Calculated properties

Q: What does LAK on r2SCAN geometries give for an In atom (bonded to 6 O at 2.13 to 2.40 Å) in amorphous form of InGaZnO4 (defect-free, quenched sample 8) (remark: such values missed their lab check, which had only other elements; a learned potential made the glass)?
A: The nuclear quadrupole interaction constant C_Q(¹¹⁵In) is 203 MHz.

Task: estimate the HSE06-D3(BJ)//r2SCAN+rVV10 result for the etch step (*O)3Si(OCH3) + HCl(g) → (*O)2SiCl(OCH3) + *OH (HCl breaking the Si-O back bond) on (101)-oriented α-cristobalite SiO2 with 4.9 single surface silanol groups per square nanometer (1.63 nm² cell) (remark: not checked against measurements).
Answer: adsorption energy ΔE_ads of the unreacted species (more negative = more strongly bound) -0.48 eV, reaction energy from separated reactants to product 0.83 eV and ΔE_rxn (separated reactants → product, best site found) 0.06 eV

Task: estimate the HSE06 ΔSCF on r2SCAN+rVV10 geometries result for a C atom (bonded to 3 H and C) of intact adsorbed EtI on amorphous HfO2 with 6.7 OH per nm² (coverage 0.84 per nm²) (remark: not checked against measurements; one small patch, and a learned potential made the glass).
Answer: core-level C 1s binding-energy shift (relative to C bonded to 3 H and C in gaseous EtI) -1.18 eV

Task: estimate the HSE06 result for V_N defect in the interface region of Si4O5N2 on Si(001) (2.1 Å into the amorphous Si4O5N2 from interface 1, at a site bonded to 3 Si) (remark: one site in one model; the defect moves or rebonds away from this site; includes a wider rearrangement of the stack; not converged with the cell's size; this method missed its lab check).
Answer: U_eff (q = 0) 0.26 eV